First-principles data

Ca4TiSn3Si4O20 (space group P-1)
functional: HSE06
theoretical band gap with spin-orbit coupling: 5.19 eV

BaTi4O9 (space group Pmmn)
functional: r2SCAN+rVV10
shear modulus: 61 GPa
Young's modulus: 163 GPa

calcium orthogermanate (Ca2GeO4) (space group Fd-3m)
functional: r2SCAN+rVV10, averaged at 300 K
mean hole mass: 3.57 mₑ

TlSrCl3 (space group Cmcm)
functional: r2SCAN+rVV10
net moment: 0.00 μB/atom